Calculations on a Pd₇Sc₃(100) slab [No. 12] (14.1 Å thick layer) with MACE-MPA-0 (machine-learned potential) yield a surface energy σ of 1.33 J/m2. Calculations on a Gd2S3-type Sc₂O₃(100) slab [No. 62] (5.6 Å thick layer) with mBEEF (remark: doubtful: it includes the strain energy of another functional's geometry) yield a surface energy σ of 0.70 J/m2. With r2SCAN+SOC, we obtain for an InAgLaMg(110) slab [No. 216] (5.1 Å thick layer) a surface energy σ of 0.83 J/m2. With r2SCAN, we obtain for a Ga₂Cu₂ScY(11-20) slab [No. 164] (6.4 Å thick layer) a work function φ of 4.17 eV. With PBEsol, we obtain for a Zn₃SeTe₂(10-10) slab [No. 186] (10.9 Å thick layer) a surface energy σ of 0.28 J/m2. Calculations on Al₂Ge₂O₇ [No. 15] with PBEsol yield an electron effective mass m* of 0.38 m₀. With optB88-vdW, we obtain for Sc-site Nb (3-fold site) in Sc₃C₂Sb [No. 194] (site fraction 1/18) (remark: doubtful: the cells may differ in a second way, such as a distortion that only some of them made, so their differences needn't come from the stated change) a density of states N(E) averaged over approximately E_F ± 0.4 eV of 0.364 states/eV per atom. Calculations on a neutral Au-on-Hf antisite in ordered Hf₀.₅Zr₀.₅AuGe₂ [No. 99] (32-atom host supercell, chemical potentials taken from the elemental phases) with vdW-DF2 (remark: doubtful: it includes the strain energy of another functional's geometry) yield a formation enthalpy of 2.64 eV.